First-principles data

When the reaction P2(g) → P2* (adsorption of a growth species) on pristine InP(110) (simulation cell of area 1.47 nm²) is calculated with r2SCAN+rVV10, the shortest bond from the adsorbed P to the surface's P is 2.28 Å and the shortest bond from the adsorbed P to the surface's In is 2.63 Å.